compound  symmetry  case  method  remark  result  experiment
ZrMgSi  #187  fixed ZrZnSi cell  r²SCAN  -  density of states within about 0.2 eV of the Fermi level 0.155 states/eV per atom; mean Fermi velocity 4.241 10⁵ m/s; Drude plasma energy (mean over directions) 2.131 eV; Drude plasma energy (in the basal plane) 2.119 eV; Drude plasma energy (along c) 2.154 eV; resistivity times mean free path, ρλ (mean over directions) 49.98 10⁻¹⁶ Ω m²  -
ZnIn4As4S  #160  fixed ZnIn4P4S cell  HSE  -  calculated smallest direct gap 0.812 eV  -
TaPt2  #63  -0.75% uniaxial deformation along [100]  MACE-MPA-0 (machine-learned potential)  without LO-TO splitting  highest zone-center phonon 170 cm⁻¹  -
Al4BAs5  #160  -  GGA-PBEsol  -  volume 21.0 Å³ per atom  -
Au6AgPd  #65  -  r²SCAN  -  volume 17.1 Å³ per atom  -
MoO3-II  -  (001) in-plane biaxial strain of +3%  r²SCAN+rVV10  without LO-TO splitting  highest zone-center phonon 1039 cm⁻¹  unstrained MoO3 (Pnma): highest zone-centre phonon 1004 cm⁻¹ (298 K, b_u Mo-O stretch, infrared)
VNi6Cd  P4/mmm  -  r²SCAN  -  density 9.202 g/cm³; mean distance to the nearest neighbour 2.472 Å; lattice constant a 3.609 Å; lattice constant c 7.142 Å; mean distance from the V site to its 12 nearest neighbours 2.481 Å  -
Y2Ru2Zn  #71  -  DFT-LDA  -  calculated band gap 0.00 eV  -
Cu2PdSn  P4/mmm  -  vdW-DF-cx  -  density of states within about 0.4 eV of the Fermi level 0.384 states/eV per atom  -
CaSc2O4  #11  -  rigid-ion Morse (force field)  -  lowest optical phonon at the zone centre (negative if imaginary) 101.1 cm⁻¹  -
CsZn4BiAs2  #123  -  r²SCAN  without LO-TO splitting  highest zone-center phonon 215 cm⁻¹  -
Al4PAs2Sb  #121  +3% uniaxial deformation along [100]  DFT-LDA  -  calculated band gap 0.99 eV  -
YNbO4  #141  +3% shear, axes [100] and [001]  PET-OMAD-S+D3(BJ) (machine-learned potential)  -  energy relative to the unstrained cell 1.233 meV/atom; shear stress 0.901 GPa  -
Nb2Cr  #140  -  r²SCAN  without LO-TO splitting  highest zone-center phonon 224 cm⁻¹  -
BaSr2CaTe4  #10  -  rMS-RPBEl  -  formation energy -1.78 eV per atom  -
Sr3SSe2  P-3m1  +0.5% uniaxial strain along [1-100]  optB86b-vdW  -  calculated band gap 2.17 eV  -
Mg2Zn3O5  #119  -  PET-OMAD-S+D3(BJ) (machine-learned potential)  -  volume 11.6 Å³ per atom  -
Ir4NiSi2  #166  under biaxial strain of +4.5% in the (0001) plane, other dimensions fixed  r²SCAN  without LO-TO splitting  highest zone-center phonon 350 cm⁻¹  -
Zr2In  P63/mmc  -  GGA-PBEsol  -  density of states within about 0.4 eV of the Fermi level 1.032 states/eV per atom; shear modulus (Hill average) 50.85 GPa; Young's modulus (Hill average) 131.9 GPa; elastic constant C11 182.2 GPa; elastic constant C12 97.09 GPa; elastic constant C13 51.59 GPa  -
La2PdZnO6  #148  -  MACE-MPA-0+D3(BJ) (machine-learned potential)  -  elastic constant C44 57.81 GPa; Poisson's ratio (Hill average) 0.352; longitudinal speed of sound in a polycrystal 5.565 km/s; transverse speed of sound in a polycrystal 2.660 km/s; elastic Debye temperature 384.1 K  -
Rb2MgCdF6  #225  (001) in-plane biaxial strain of +0.75%  r²SCAN  -  lowest optical phonon at the zone centre (negative if imaginary) 84.89 cm⁻¹; mean electronic relative permittivity 2.211; long-wavelength refractive index (mean over directions) 1.487; birefringence (extraordinary less ordinary index) -0.001  -
Pt3NbSe2Te6  #156  -  rVV10  -  density of states within about 0.4 eV of the Fermi level 0.630 states/eV per atom  -
ZrNiSi  #186  fixed TiNiSi cell  r²SCAN  doubtful  resistivity from phonons at 300 K (in the basal plane) 26.01 μΩ cm; resistivity from phonons at 300 K (along c) 72.61 μΩ cm; electron-phonon coupling constant λ 0.219; electrons' mean free path at 300 K 25.14 nm  -
PbGe3O8  #148  -  r²SCAN  -  density 7.945 g/cm³; mean distance to the nearest neighbour 1.903 Å; lattice constant a 7.141 Å; lattice constant c 7.852 Å; mean distance from Pb to its 6 nearest neighbours 2.236 Å; mean distance from Ge to its 6 nearest neighbours 1.924 Å  -